Calculated properties

r²SCAN+rVV10 predicts that the C2H2 adsorption complex on clean Rh(111) (coverage 1.01 per nm², intact) has a shortest bond from adsorbate C to surface Rh of 1.99 Å, a largest change in C-C bond length on adsorption of 0.191 Å and a largest change in C-H bond length on adsorption of 0.028 Å.